Computed values

Compound & System & Functional & Remark & Interatomic C-Hf distance in the activated complex (bond made by the reaction) [angstrom] & Interatomic Zn-Cl distance in the activated complex (bond made by the reaction) [angstrom] & Zn-C separation at the saddle point (bond broken in the reaction) [angstrom] & Lower bound on ν‡, the imaginary frequency at the saddle point [cm⁻¹] \\
\hline
chlorinated m-HfO2(-111) with 9.2 Cl/nm² & ligand transfer Cl* + Zn(CH3)2 → CH3* + ZnCl(CH3), which hands CH3 to a top Hf atom (originally bonded to 4 O and 3 Cl), 1.31 nm² cell & r2SCAN+rVV10 & includes the strain of a crowded layer & 2.39 & 2.26 & 2.40 & 54 \\